formula, space group, system, method, remark, result
half-Heusler LiZnP, -, "neutral antisite lithium on the zinc sublattice (Li_Zn), 24-atom supercell", r²SCAN, -, mean radial shift ⟨Δr⟩ of the defect's first neighbours (negative if inward) 0.034 Å; largest atomic shift in the host crystal 0.043 Å
WMo₂TaN₄, P6̄m2, "neutral antisite tungsten on the molybdenum sublattice (W_Mo), 32-atom supercell", r²SCAN, -, mean radial shift ⟨Δr⟩ of the defect's first neighbours (negative if inward) -0.014 Å; largest atomic shift in the host crystal 0.048 Å
LiNO3, R-3c, "neutral Li vacancy, 40-atom cell", PBEsol, -, mean radial shift ⟨Δr⟩ of the defect's first neighbours (negative if inward) 0.103 Å; largest atomic shift in the host crystal 0.124 Å
ordered NaTa₀.₅Nb₀.₅O₃, R3̄, "neutral niobium vacancy defect (Vac_Nb), 40-atom supercell", PBE, -, mean radial shift ⟨Δr⟩ of the defect's first neighbours (negative if inward) 0.024 Å; largest atomic shift in the host crystal 0.413 Å
ordered Mg₀.₂₅Cd₀.₂₅Hg₀.₂₅Zn₀.₂₅Te, I4̄, "neutral antisite cadmium on the magnesium sublattice (Cd_Mg), 32-atom supercell", LDA, -, mean radial shift ⟨Δr⟩ of the defect's first neighbours (negative if inward) 0.019 Å; largest atomic shift in the host crystal 0.020 Å
ordered In₀.₅Ga₀.₅As₀.₅Sb₀.₅, Pmm2, "neutral antisite antimony on the arsenic sublattice (Sb_As), 32-atom supercell", PBEsol, -, mean radial shift ⟨Δr⟩ of the defect's first neighbours (negative if inward) 0.140 Å; largest atomic shift in the host crystal 0.142 Å
V₂MnFe, P4/mmm, "neutral manganese vacancy defect (Va_Mn), 32-atom supercell", PBEsol, -, mean radial shift ⟨Δr⟩ of the defect's first neighbours (negative if inward) -0.073 Å; largest atomic shift in the host crystal 0.073 Å
SnSi₂Ge₃, I4̄m2, "neutral silicon vacancy defect (Vac_Si), 30-atom supercell", PBEsol, -, mean radial shift ⟨Δr⟩ of the defect's first neighbours (negative if inward) -0.430 Å; largest atomic shift in the host crystal 0.607 Å
Al3SbAs2, P3m1, "neutral Sb vacancy, 24-atom cell", PBEsol, -, mean radial shift ⟨Δr⟩ of the defect's first neighbours (negative if inward) -0.246 Å; largest atomic shift in the host crystal 0.450 Å
Sr2MgWO6, I4/m, "neutral W-on-Mg antisite, 40-atom cell", r²SCAN, -, mean radial shift ⟨Δr⟩ of the defect's first neighbours (negative if inward) -0.055 Å; largest atomic shift in the host crystal 0.077 Å
Mg₃Ni₂₀B₆, Fm3̄m, "neutral antisite magnesium on the nickel sublattice (Mg_Ni) (3-fold site), 29-atom supercell", PBEsol, -, mean radial shift ⟨Δr⟩ of the defect's first neighbours (negative if inward) 0.136 Å; largest atomic shift in the host crystal 0.266 Å
TiCoSi, P31m, "neutral antisite cobalt on the silicon sublattice (Co_Si) (next to 6 Co and 3 Ti), 27-atom supercell", PBE, -, mean radial shift ⟨Δr⟩ of the defect's first neighbours (negative if inward) -0.059 Å; largest atomic shift in the host crystal 0.244 Å
hexagonal RbMgF3, P63/mmc, "neutral F vacancy (site 2 of 2), 30-atom cell", PBEsol, -, mean radial shift ⟨Δr⟩ of the defect's first neighbours (negative if inward) 0.062 Å; largest atomic shift in the host crystal 0.070 Å
NaAg₂, Fd3̄m, "neutral sodium vacancy defect (Vac_Na), 24-atom supercell", PBEsol, -, mean radial shift ⟨Δr⟩ of the defect's first neighbours (negative if inward) -0.022 Å; largest atomic shift in the host crystal 0.159 Å
IrNi3Si4, Pm, "neutral Si-on-Ir antisite, 32-atom cell", PBE, doubtful: the result may have an error that comes from the set-up or the analysis, mean radial shift ⟨Δr⟩ of the defect's first neighbours (negative if inward) 0.005 Å
LaYTa₂O₈, P2, "neutral antisite yttrium on the tantalum sublattice (Y_Ta) (site 1 of 2), 24-atom supercell", PBE, -, mean radial shift ⟨Δr⟩ of the defect's first neighbours (negative if inward) 0.199 Å; largest atomic shift in the host crystal 0.320 Å
ordered Ge₀.₅Si₂.₅N₄, I4̄, "neutral nitrogen vacancy defect (Vac_N) (next to 1 Ge and 2 Si), 28-atom supercell", PBE, -, mean radial shift ⟨Δr⟩ of the defect's first neighbours (negative if inward) -0.085 Å; largest atomic shift in the host crystal 0.346 Å
VWN₂, Imm2, "neutral tungsten vacancy defect (Va_W), 32-atom supercell", r²SCAN, -, mean radial shift ⟨Δr⟩ of the defect's first neighbours (negative if inward) 0.063 Å; largest atomic shift in the host crystal 0.091 Å
half-Heusler TiPtGe, F4̄3m, "neutral antisite platinum on the titanium sublattice (Pt_Ti), 24-atom supercell", PBE, -, mean radial shift ⟨Δr⟩ of the defect's first neighbours (negative if inward) 0.045 Å; largest atomic shift in the host crystal 0.045 Å
In2MnFeO6, P-6m2, "neutral In vacancy, 30-atom cell", PBEsol, -, mean radial shift ⟨Δr⟩ of the defect's first neighbours (negative if inward) 0.294 Å; largest atomic shift in the host crystal 0.362 Å
quartz-type GeO₂, -, "neutral germanium vacancy defect (Vac_Ge), 27-atom supercell", PBEsol, -, mean radial shift ⟨Δr⟩ of the defect's first neighbours (negative if inward) -0.225 Å; largest atomic shift in the host crystal 0.647 Å
ordered ScGa₀.₅Al₀.₅O₃, R3, "neutral antisite scandium on the gallium sublattice (Sc_Ga), 40-atom supercell", PBE, -, mean radial shift ⟨Δr⟩ of the defect's first neighbours (negative if inward) 0.063 Å; largest atomic shift in the host crystal 0.097 Å
α-LiGaO₂, -, "neutral antisite lithium on the gallium sublattice (Li_Ga), 28-atom supercell", LDA, -, mean radial shift ⟨Δr⟩ of the defect's first neighbours (negative if inward) 0.074 Å; largest atomic shift in the host crystal 0.076 Å
SiGe₂N₄, P2₁/m, "neutral nitrogen vacancy defect (Vac_N) (site 4 of 4), 28-atom supercell", PBEsol, -, mean radial shift ⟨Δr⟩ of the defect's first neighbours (negative if inward) -0.099 Å; largest atomic shift in the host crystal 0.113 Å